DFT results

Calculations on the point defect Fᵢ in ordered In₀.₂₅Al₀.₇₅P (P4̄3m) (an ordered alloy, with the pure elements as reservoirs) with rev-vdW-DF2 with HSE06 band edges (remark: a lower state may be missing; not checked against measurements) yield a defect formation enthalpy with the Fermi energy at midgap of -2.75 eV and a defect charge state q (E_F at midgap) of -1 e.

Calculations on an O atom (bonded to 1 In, 1 Ga and 1 Zn; 3.33 Å from the defect) at interstitial H (charge -1; as H on metal; nearest metals In at 1.8 Å, Zn at 2.5 Å, Ga at 2.9 Å, In at 3.1 Å and Ga at 3.1 Å) in amorphous InGaZnO₄ generated with a cooling rate of 3 K/ps with HSE06 on r2SCAN geometries (remark: such values missed their lab check; a learned potential made the glass; usually not the lowest form at this charge; includes a lasting rearrangement of the glass) yield a ¹⁷O quadrupolar coupling constant C_Q of 5.33 MHz.

With r2SCAN+rVV10, we obtain for wz-ZnO with a cation-site Co concentration of 8.33% (stress-free, one quasi-random Zn44Co4O48 cell) a mass density of 5.734 g/cm3.

Calculations on one impact of a neutral 50 eV Ar atom on (2×1)-reconstructed silicon (100) surface with one bromine atom bonded to each dimer atom (incident along the normal, aimed at a point 0.1 Å from the highest Si atom, on a line that passes 0.77 Å from Br 2.1 Å above the top and 0.10 Å from Si at the top, slab at 0 K, depths below the host's highest atom, negative above it) with r2SCAN molecular dynamics (remark: one trajectory, not a mean) yield a potential energy gain after 190.8 fs of 28.17 eV and a potential energy gain after 524.9 fs of 21.21 eV.

With rev-vdW-DF2, we obtain for the band of the O-H stretch of OH bonded to two Hf (one mode per cell) at the reacting site before the step O-MoF5* + H2O → O-MoF4(OH)* + HF (earlier: MoF6 binds at O-H and loses F as HF) on hydroxylated monoclinic HfO2(-111), with 2.3 terminal OH and 2.3 bridging OH per nm² (1.3 nm² cell) (remark: not checked against measurements; other bonds also changed, which the equation doesn't show) an integrated IR absorption intensity per cell, polarised along the surface normal of 35 km/mol.

Calculations on the band of the Ge-Cl stretch of Cl bonded to Ge (one mode per cell) at the reacting site after the step MoO2Cl2 → MoO2Cl* + Cl* on clean p(2×2)-reconstructed Ge(100) surface with asymmetric dimers (1.3 nm² cell) with GGA-PBEsol (remark: not checked against measurements; the product may have lower forms; rough, from few k-points) yield an IR intensity per cell summed over both in-plane directions of 16 km/mol.

Calculations on Si–O bond cleavage in Si(OH)₂F-OSi(OH)₃ (a cluster model of SiO₂) by F⁻ in aqueous solution (no further explicit waters, etchant at 1 mol/L, associative path) with PBE0-D3(BJ)/SMD//B3LYP-D4 (remark: this method missed its lab check; the change with temperature is unreliable; with so few waters the barrier may be far off) yield a log10 k (Eyring, per bond, k in s⁻¹, 80 °C, 1 M etchant) of 3.2.

Calculations on a Ga atom (neighbours O at 1.78, 1.85, 1.86 and 1.90 Å; nearest metal Ga at 2.85 Å) in non-crystalline Ga-Zn oxide of metal composition Ga:Zn = 2:1 (defect-free, quenched sample 7) with r²SCAN (remark: not checked against measurements; a learned potential made the glass) yield an initial-state contribution to the Ga 1s binding energy shift from the average over Ga atoms in the defect-free film of -0.04 eV.

With PBEsol on r2SCAN geometries, we obtain for interstitial titanium (Tiᵢ) diffusion in molybdenum phosphide (P6̄m2) (remark: not checked against measurements) an E_m in the (001) plane of 0.73 eV, an activation energy for migration in three dimensions of 0.89 eV and a dissolution energy of Ti at the rate-limiting saddle point (reference: bulk titanium) of 6.27 eV.

With optB88-vdW//rev-vdW-DF2, we obtain for the elementary step SiIN(C(CH₃)(NCH₃))(CH₃)* → SiN(C(CH₃)(NCH₃))(CH₃)* + I* on CoSi₂(110) with mixed Co/Si termination (remark: not checked against measurements) a reaction energy with each species adsorbed separately of -0.46 eV.

Calculations on the reaction Hf(CH3)2Cp2* → Hf(CH2)(CH3)Cp2* + H* on Hf/N-terminated HfN(100) with optB88-vdW//rev-vdW-DF2 (remark: the same calculation in rev-vdW-DF2 missed its lab check; the barrier may be too low, as DFT didn't follow the whole path) yield a TS energy vs. gas-phase reactant of -0.10 eV.

Calculations on a Si dangling bond (backed by three N) with added NH2 near the interface of Si3N4 on the polar faces of GaN (1.0 Å into the amorphous Si3N4 from interface 2, the N face, (000-1), of GaN against Si3N4) with HSE (remark: one site in one model) yield a net spin polarization N↑ − N↓ in charge state 0 of 0.00 μB.

Calculations on the P(Si)-Sn(Si) associate in low quartz (silicon dioxide) (charge 0, spin 1/2, about C1 symmetry, nucleus: O with 1 Si at 1.59 Å and 1 Sn at 1.97 Å, 1.97 Å from the atom with the most spin) with PBEsol on HSE06 geometries yield an isotropic ¹⁷O hyperfine constant A_iso of -57.6 MHz, an electron–nuclear dipolar coupling constant T for ¹⁷O (A∥ = A_iso + 2T) of -4.67 MHz, a ¹⁷O quadrupole coupling constant of -5.21 MHz and a Voronoi spin population of the atom of 0.034 electrons.

Calculations on the Ir5 cluster on a (0001)-oriented α-Al₂O₃ substrate fluorinated to a surface density of 15.3 bridging F/nm² (unreacted with the surface) with rev-vdW-DF2 (remark: the same calculation in r2SCAN+rVV10 missed its lab check; the flat form isn't level) yield an energy change on going from the flat-lying to the heaped or upright form of 0.01 eV.

With B3LYP-D4/C-PCM with no outer waters, we obtain for [Fe(C₂H₃O₂)(OH)(H₂O)₄] (solvent: water) (octahedral, quintet, ligand bound by 1 carboxyl O; ligand, in any protonation state: acetate) a maximum harmonic vibrational wavenumber of 3836 cm-1.

Calculations on CoCp(CO)2 adsorbed on bare GaAs(110) (coverage 0.74 per nm², intact) with r2SCAN+rVV10 yield a closest bonding distance of adsorbate Co to surface Ga of 2.84 Å, a largest Δr(Co–C) upon adsorption of -0.037 Å and a largest adsorption-induced change in C-C bond length of -0.037 Å.

With r2SCAN+rVV10, we obtain for a ferroelectric Pca2_1 Hf₀.₅Zr₀.₅O₂(001) film sandwiched between O-terminated RuO₂(100) electrodes under short-circuit conditions (8 cation planes thick, ordered alloy, rutile RuO2 strained to fit the film, abrupt single-domain model, polarization counted from cubic fluorite, with 1/2 O removed for each outermost cation at its top interface, polarized away from the top interface) (remark: not checked against measurements) a zero-field P_z of the mid-film structure (cubic fluorite reference) of 51.8 μC/cm², an out-of-plane strain ε_zz in the middle of the film (vs. bulk at the same in-plane lattice constants) of 0.1 % and a bulk-averaged out-of-plane polar cation–anion offset Δz_bulk of 0.29 Å.

With r2SCAN+rVV10, we obtain for a tetragonal P4mm PbTiO₃(001) slab between two Co-terminated CoAl(001) contacts held at the same potential (16 cation planes thick, ending in TiO2 below and PbO above, CsCl-type CoAl strained to fit the film, abrupt single-domain model, polarized away from the top interface, at the interface that the polarization points toward) (remark: not checked against measurements) a N_contacts/A for O(film)–Co(electrode) of 13.3 per nm², a min. contact length (film O to electrode Co) of 1.91 Å, an average O(film)–Co(electrode) contact distance of 1.91 Å, a N_contacts/A for Ti(film)–Co(electrode) of 26.6 per nm², a min. contact length (film Ti to electrode Co) of 2.57 Å and an average Ti(film)–Co(electrode) contact distance of 2.57 Å.

With r²SCAN, we obtain for a Zn atom (bonded to 5 O; 3.44 Å from the defect) at an O vacancy holding one H (charge +1; as H on metal; the missing O was bonded to 2 Ga and 1 Zn; nearest metals Ga at 1.9 Å, Ga at 1.9 Å, Zn at 2.3 Å, Zn at 3.6 Å and Zn at 3.7 Å) in amorphous In-Ga-Zn-O (In:Ga:Zn = 1:4:1) (remark: such values missed their lab check; a learned potential made the glass) a ⁶⁷Zn C_Q of 24.1 MHz and a η (EFG) of 0.39.

With RPBE//r2SCAN+rVV10, we obtain for the reaction Pb(Me2amd)2* → Pb vacancy + Pb(Me2amd)2(g) (Me2amd = N,N'-dimethylacetamidinate) at a top Pb atom (originally bonded to 7 F) on (111) surface of β-PbF₂ (1.35 nm² cell) (remark: not checked against measurements; may include a rearrangement of the surface; the vacancy's form may be peculiar to r2SCAN+rVV10) a ΔE_des of the etch product of -0.07 eV.

Calculations on Zn on Ta's site in amorphous Ru37Ta37N26 (mean over sites) with RPBE on r2SCAN geometries (remark: not checked against measurements; a learned potential made the glass; only 2 sites gave a value) yield an E_sub with μ_Zn and μ_Ta set to the bulk elements of 1.76 eV.

With r²SCAN, we obtain for an O atom (bonded to 3 In; to 4 In without the defect; 3.25 Å from the defect) at interstitial H (charge +1; as a hydroxyl; nearest metals In at 2.5 Å, In at 2.6 Å, In at 2.7 Å, In at 2.8 Å and In at 3.0 Å) in amorphous In₂O₃ (a-In₂O₃) (remark: such values missed their lab check; a learned potential made the glass) a ¹⁷O quadrupolar coupling constant C_Q of 2.70 MHz and a η (EFG) of 0.54.

Calculations on C at the Cu(111)/3C-SiC(111) coincidence interface with Si-terminated SiC (one solute atom per 0.72 nm², matched at 13:9 surface cells, rotated by 13.9°, SiC strained by -1.4% and -1.4%) with RPBE (remark: the same calculation in r2SCAN missed its lab check; an idealized interface, with no sites tried inside the SiC; the conductor would break within itself first) yield a Rice-Wang embrittlement energy per solute atom, signed negative for embrittlers and positive for cohesion enhancers, solute ending up on the Cu fracture surface of 0.22 eV.

With transition-state theory on r2SCAN+rVV10, we obtain for the reaction Ta-N + NH3 → Ta-NH2 + H-N of one molecule with one Ta-N bond in non-crystalline Ta₃N₅ (at one 2.04 Å bond picked as typical, with the attacked Ta bonded to 6 N, and the leaving N to 4 Ta at angles of 99°, 112° and 127° to the bond) (remark: not checked against measurements; a learned potential made the glass; other bonds change too; the search is unsure in glasses with a metal; the attacked bond doesn't fully break; no tunnelling or back reaction) a log10 of the reaction rate per bond in s⁻¹ at 400 °C, in equilibrium with the gas at 1 bar of -16.2 and a log10 of the reaction rate per bond in s⁻¹ at 900 °C, in equilibrium with the gas at 1 bar of -7.1.